Simulation summary

Mn2Fe3Co2 (I4mm, tetragonal) | MEAM (force field) | lowest zone-center optical phonon frequency (negative if imaginary) 72.19 cm-1
Cu2TeI6 (R-3) | PET-MAD-S 1.6+D3(BJ) (machine-learned potential) | lowest zone-center optical phonon frequency (negative if imaginary) 34.05 cm-1
VAg2 (Immm, orthorhombic) | GGA-PBEsol (remark: not the ground state; doubtful) | lowest zone-center optical phonon frequency (negative if imaginary) 101.4 cm-1
Ti2Cr2C3 (R-3m, rhombohedral) | GGA-PBEsol | lowest zone-center optical phonon frequency (negative if imaginary) 83.81 cm-1
RbNCO (R3m, rhombohedral) | r²SCAN | lowest zone-center optical phonon frequency (negative if imaginary) 108.1 cm-1 | relative permittivity ε_r (electronic contribution, averaged over directions) 1.990 | long-wavelength index of refraction (isotropic average) 1.411 | n_e − n_o 0.196
Y2TaNbPb2 (P-4m2, tetragonal) | PET-MAD-S 1.6 (machine-learned potential) | lowest zone-center optical phonon frequency (negative if imaginary) 56.08 cm-1
C12H4F4Cl2O2 (P-1, triclinic), at 3 GPa | rVV10 | lowest zone-center optical phonon frequency (negative if imaginary) 56.01 cm-1
GaAl2Te3 (C2/m, monoclinic) | SevenNet-0+D3(BJ) (machine-learned potential) | lowest zone-center optical phonon frequency (negative if imaginary) 34.95 cm-1
Sc2Co4SnGe (P4/nmm, tetragonal) | PET-OMat-S (machine-learned potential) | lowest zone-center optical phonon frequency (negative if imaginary) 85.00 cm-1
CuNiPt2 (P-1, triclinic) | EAM (force field) | lowest zone-center optical phonon frequency (negative if imaginary) 63.83 cm-1
Fe6Al2PN (C2/m, monoclinic) | PET-OMat-S (machine-learned potential) | lowest zone-center optical phonon frequency (negative if imaginary) -111.9 cm-1
Cu3Pt3NiSn (Amm2, orthorhombic) | SevenNet-l3i5 (machine-learned potential) | lowest zone-center optical phonon frequency (negative if imaginary) 64.59 cm-1